DFT results

Calculations on chalcopyrite CuBSe2 in I-42d with DFT-PBEsol yield a bulk modulus of 101 GPa.

With DFT-PBEsol, we obtain for the TiTe (100) surface in Pnma (10.1 Å film) a work function of 4.56 eV.

Calculations on the Cu7Zn2Ga2 (010) surface in Imm2 (16.2 Å film) with DFT-HSE06 yield a calculated band gap of 0.00 eV.

Calculations on ScNi4As2 in P42/mnm with DFT-PBEsol yield a density of states within about 0.4 eV of the Fermi level of 0.723 states/eV per atom.

Calculations on the (11-20) surface of RbGaPH in P3m1 (5.9 Å film) with DFT-HSE06 yield a calculated smallest direct gap of 2.042 eV.

With DFT-r2SCAN, we obtain for a neutral Si-on-Au antisite in Y2Ir3AuSi4 in C222 (40-atom cell) a density of states within about 0.4 eV of the Fermi level of 0.473 states/eV per atom.

With DFT-PBEsol, we obtain for ScPdGa in P-6m2 a bulk modulus of 113 GPa.

With GAM, we obtain for the (010) surface of Ca7Pd2Au2 in Imm2 (22.9 Å film) a work function of 3.09 eV.